| Crystal | Symmetry | lab value | Functional | Formation energy [eV atom⁻¹] |
|---|---|---|---|---|
| AgBa₈P₅ | P222₁ | - | r²SCAN | -1.1 |
| Na2Ta3S6 | R32 | - | r²SCAN | -1.4 |
| LiAlW4Si7N16 | R-3m | - | r²SCAN | -1.1 |
| TmOI | P4/nmm | - | r2SCAN+D4 | -3.1 |
| Be₄CdTe₅ | I-4 | - | r2SCAN+rVV10 | -0.4 |
| HfTa2 | P-3m1 | - | r2SCAN+D4 | 0.1 |
| Sc₂CuTe₄ | Fd-3m | - | r²SCAN | -1.0 |
| TiHfLa₂O₇ | Ima2 | - | r²SCAN | -3.7 |
| LaTe₂S | Cmcm | - | GGA-PBEsol | -1.3 |
| Sn₄PbZnNa₂ | P1 | - | r²SCAN | -0.1 |
| Be2AlNbO6 | R-3 | - | r²SCAN | -2.9 |
| K4Ag2InAlAs4 | I222 | - | r2SCAN+rVV10 | -0.5 |
| MoVNb₂Se₆ | P6₃22 | - | r²SCAN | -1.0 |
| NaCu3HfSe4 | P-43m | - | HSE | -0.9 |
| Ag3PbGe4P6 | Fmm2 | - | r²SCAN | -0.1 |
| RhLi₂H₃ | Immm | - | r²SCAN | -0.4 |
| Ca2MgPd2 | Immm | - | r²SCAN | -0.7 |
| NbNaTe₂ | P6₃/mmc | - | r2SCAN+rVV10 | -0.8 |
| GaIn₄Ru₂₀Sc₁₅ | P1 | - | r²SCAN | -0.5 |
| Hg₃Ca₃Sb₄ | Cmc2₁ | - | r²SCAN | -0.7 |
| AlGaN₂ | Pmc2₁ | - | r2SCAN+rVV10 | -1.2 |
| YTe₃ | Cmcm | - | r2SCAN+rVV10 | -1.1 |
| Co2RhTe4 | Fd-3m | - | r²SCAN | -0.2 |
| SnBi8Se | I4 | - | r2SCAN+rVV10 | 0.0 |
| CrAc₂O₆ | C2/c | - | r2SCAN+U | -3.0 |
| MnKTe₂ | I-4m2 | - | r²SCAN | -0.7 |
| PtS | P4₂/m | PtS (cooperite, P42/mmc): formation enthalpy -81.6 kJ/mol, or -0.423 eV/atom | HSE | -0.6 |
| Hf3TiN4 | Pm-3m | - | r²SCAN | -1.9 |
| Zr₃Lu₄O₁₂ | P-1 | - | r²SCAN | -3.8 |
| Re₂B | C2/m | - | r²SCAN | -0.2 |
| Mo10Si5P | I422 | - | r²SCAN | -0.4 |
| hexagonal Mg₃BN₃ | - | - | r2SCAN+rVV10 | -1.1 |